Simulation summary

compound & space group & method & result & experiment \\
\hline
C9H9Cl2NO & P-1 & r2SCAN+rVV10 & bulk modulus 12 GPa & - \\
Y2Ir4Ga3Sn & P-4m2 & r²SCAN & bulk modulus 149 GPa & - \\
skutterudite rhodium triarsenide & - & r²SCAN & shear modulus 84.0 GPa; Young's modulus 207 GPa; Poisson ratio 0.23; density 7.09 g/cm³; hydrostatic bulk modulus 128 GPa; universal anisotropy index 0.02 & density = 7.21 g/cm³ (skutterudite, 298 K, X-ray density), bulk modulus = 130 GPa (skutterudite) \\
BaLuCuTe2Se & Cmcm & r2SCAN+rVV10 & quadrupole coupling size (Lu) 146 MHz; highest NQR line (Lu) 31.3 MHz; field gradient Vzz (Cu) 0.29 ×10²¹ V/m²; field gradient's asymmetry (Cu) 0.17; quadrupole coupling size (Cu) 1.52 MHz; highest NQR line (Cu) 0.764 MHz & - \\
Zr2S3 & P21/m & r²SCAN & mean Bader basin volume (Zr) 13.4 Å³; mean Bader basin volume (S) 26.5 Å³ & - \\
C3H4KN3OS3 & P-1 & r2SCAN+rVV10 & bulk over shear modulus 2.30; longitudinal sound speed 3.92 km/s; transverse sound speed 2.06 km/s; mean sound speed 2.30 km/s; Debye temperature 287 K; minimum lattice thermal conductivity 0.79 W/(m K) & - \\
Sr2Pd12Cu5 & R-3m & r²SCAN & electrons per atom (filled shells, Pd 4d) 9.5; band centre from the Fermi level (filled shells, Pd 4d) -2.42 eV; electrons per atom (filled shells, Cu 3d) 9.8; band centre from the Fermi level (filled shells, Cu 3d) -2.14 eV & - \\
Cs3La3UTe8 & R-3m & r2SCAN+rVV10 & field gradient Vzz (Cs) -7.93 ×10²¹ V/m²; field gradient's asymmetry (Cs) 0.35; quadrupole coupling size (Cs) 0.658 MHz; highest NQR line (Cs) 0.139 MHz; field gradient Vzz (La) 3.06 ×10²¹ V/m²; field gradient's asymmetry (La) 0.10 & - \\